{"formula": "CsCl-type AlNi", "case": "Ir-on-Al substitution (IrAl)", "xc": "PBEsol", "remark": "not checked against measurements", "isotropic elastic dipole (positive for lattice expansion) [eV]": 1.8}
{"formula": "fcc Al", "case": "Cr at a substitutional site (CrAl)", "xc": "RPBE", "remark": "the same calculation in PBEsol missed its lab check", "isotropic elastic dipole (positive for lattice expansion) [eV]": -3.2}
{"formula": "rock-salt TiC", "sg": "Fm-3m", "case": "Co on Ti's site", "xc": "PBEsol", "remark": "not checked against measurements", "isotropic elastic dipole (positive for lattice expansion) [eV]": -6.3}
{"formula": "B2 RuAl", "sg": "Pm-3m", "case": "Si on Al's site", "xc": "RPBE", "remark": "not checked against measurements", "isotropic elastic dipole (positive for lattice expansion) [eV]": -3.0}
{"formula": "diamond-cubic Ge", "sg": "Fd3̄m", "case": "Mg in an interstitial position (Mgᵢ), in the lowest-energy configuration along its migration path", "xc": "HSE06", "remark": "the same calculation in r2SCAN missed its lab check", "isotropic elastic dipole in charge state +2 with the Fermi level at the VBM (positive for lattice expansion) [eV]": 8.6}
{"formula": "Pt", "sg": "Fm3̄m", "case": "Ni at a substitutional site (NiPt)", "xc": "PBEsol", "remark": "this method missed its lab check", "isotropic elastic dipole (positive for lattice expansion) [eV]": -6.9}
{"formula": "L12 Al3Sc", "sg": "Pm-3m", "case": "Ti on Sc's site", "xc": "r2SCAN", "remark": "not checked against measurements", "isotropic elastic dipole (positive for lattice expansion) [eV]": -4.1}
{"formula": "c-Si", "case": "In at a substitutional site (InSi), most favourable atomic arrangement for each defect charge", "xc": "DD-r²SCAN", "isotropic elastic dipole in charge state -1 with the Fermi level at the VBM (positive for lattice expansion) [eV]": 7.1}
{"formula": "zinc-blende SiGe", "sg": "F-43m", "case": "interstitial Ar, an ordered alloy, in the lowest form on its migration path", "xc": "HSE06", "remark": "not checked against measurements", "elastic dipole P at charge 0, with Pij = P δij (positive for expansion of the host) [eV]": 13.9}
{"formula": "fcc Ni", "case": "Fe at a substitutional site (FeNi)", "xc": "PBEsol", "remark": "the same calculation in RPBE missed its lab check", "isotropic elastic dipole (positive for lattice expansion) [eV]": 1.1}
{"formula": "B1 MgO", "case": "Ti-on-Mg substitution (TiMg), most favourable atomic arrangement for each defect charge", "xc": "DD-r²SCAN", "remark": "the supercell may bias an open shell's anisotropy; not checked against measurements", "elastic dipole P at charge 0, with Pij = P δij (positive for expansion of the host) [eV]": 4.7}
{"formula": "face-centered cubic Ir", "case": "Cu at a substitutional site (CuIr)", "xc": "PBEsol", "remark": "this method missed its lab check", "isotropic elastic dipole (positive for lattice expansion) [eV]": -4.6}
{"formula": "Mo", "sg": "Im-3m", "case": "Cu on Mo's site", "xc": "PBEsol", "remark": "this method missed its lab check", "isotropic elastic dipole (positive for lattice expansion) [eV]": -5.3}
{"formula": "3C-SiC", "sg": "F4̄3m", "case": "Pd in an interstitial position (Pdᵢ), in the lowest-energy configuration along its migration path", "xc": "PBEsol", "remark": "a rival form or path lies close; not checked against measurements", "elastic dipole P at charge 0, with Pij = P δij (positive for expansion of the host) [eV]": 24.1}
{"formula": "zinc-blende GaAs", "case": "N-on-As substitution (NAs), most favourable atomic arrangement for each defect charge", "xc": "DD-r²SCAN", "elastic dipole P at charge 0, with Pij = P δij (positive for expansion of the host) [eV]": -13.7}
{"formula": "fcc Cu", "case": "Cd at a substitutional site (CdCu)", "xc": "RPBE", "remark": "the same calculation in PBEsol missed its lab check", "isotropic elastic dipole (positive for lattice expansion) [eV]": 7.2}
{"formula": "fcc Au", "case": "Rh at a substitutional site (RhAu)", "xc": "r2SCAN", "remark": "the same calculation in PBEsol missed its lab check", "isotropic elastic dipole (positive for lattice expansion) [eV]": -3.7}
{"formula": "face-centered cubic Rh", "case": "O in an interstitial position (Oᵢ), in the lowest-energy configuration along its migration path", "xc": "RPBE", "remark": "the same calculation in PBEsol missed its lab check", "isotropic elastic dipole (positive for lattice expansion) [eV]": 18.7}
{"formula": "fluorite-type CoSi₂", "sg": "Fm3̄m", "case": "P-on-Si substitution (PSi)", "xc": "RPBE", "remark": "not checked against measurements", "isotropic elastic dipole (positive for lattice expansion) [eV]": -1.1}
{"formula": "rock-salt TaC", "sg": "Fm-3m", "case": "Mo on Ta's site", "xc": "r2SCAN", "remark": "not checked against measurements", "isotropic elastic dipole (positive for lattice expansion) [eV]": -2.6}
{"formula": "bcc Fe", "sg": "Im-3m", "case": "In on Fe's site", "xc": "RPBE", "remark": "this method missed its lab check", "isotropic elastic dipole (positive for lattice expansion) [eV]": 13.3}
{"formula": "diamond (C)", "case": "In at a substitutional site (InC), most favourable atomic arrangement for each defect charge", "xc": "DD-r²SCAN", "isotropic elastic dipole in charge state -1 with the Fermi level at the VBM (positive for lattice expansion) [eV]": 48.4}
{"formula": "B3 AlAs", "case": "As-on-Al antisite defect (AsAl), most favourable atomic arrangement for each defect charge", "xc": "DD-r²SCAN", "remark": "not checked against measurements", "isotropic elastic dipole in charge state +1 with the Fermi level at the VBM (positive for lattice expansion) [eV]": 2.6}
{"formula": "osbornite (TiN)", "case": "He in an interstitial position (Heᵢ), in the lowest-energy configuration along its migration path", "xc": "r2SCAN", "remark": "not checked against measurements", "isotropic elastic dipole (positive for lattice expansion) [eV]": 10.8}
{"formula": "NiSi₂", "sg": "Fm3̄m", "case": "Al-on-Ni substitution (AlNi)", "xc": "PBEsol", "remark": "not checked against measurements", "isotropic elastic dipole (positive for lattice expansion) [eV]": 12.6}
{"formula": "α-Ta", "case": "Ag at a substitutional site (AgTa)", "xc": "r2SCAN", "remark": "the same calculation in PBEsol missed its lab check", "isotropic elastic dipole (positive for lattice expansion) [eV]": -1.5}
{"formula": "zinc-blende BAs", "case": "As-on-B antisite defect (AsB), most favourable atomic arrangement for each defect charge", "xc": "HSE06", "remark": "not checked against measurements", "elastic dipole P at charge 0, with Pij = P δij (positive for expansion of the host) [eV]": 16.2}